1. HfC (space group Fm-3m), interstitial Ru: DFT-r2SCAN Bader charge on Ru 0.02 e, Ru magnetic moment 0 μ_B, V_rel 24.5 Å3, nearest Ru–C separation 1.79 angstrom
2. Ru_i in amorphous WO3, in the +2 charge state, mean over the most stable site of each cell: DFT-r2SCAN (remark: a learned potential made the glass) Bader charge of Ru 1.58 e, spin moment of the whole cell (N↑ − N↓) 1 μ_B
3. Ru_i in amorphous Y2O3, in charge state 0, mean value across supercells: DFT-r2SCAN (remark: a learned potential made the glass) Bader net charge qB of Ru at the initial site of the migration path 0.08 e, M_tot at the migration IS 0.0 μ_B, nearest-neighbor distance of Ru in the initial state of migration 2.08 angstrom, strain energy of the glass in the initial state of migration -0.99 eV
4. uncovered (0001) face of ruthenium, surface Ru atom (bonded to 9 Ru, and to O and C of the adsorbate; level with the adsorbate-free surface's top heavy atom; one of 2 alike) beside the adsorbed product of the step W(CO)6 → W(CO)5* + CO*, at a coverage of 0.99/nm²: r2SCAN on r2SCAN+rVV10 geometries (remark: the product may have lower forms) Ru Bader charge (ground state) 0.16 e, Bader charge of Ru with the core hole (hole charge included) -0.13 e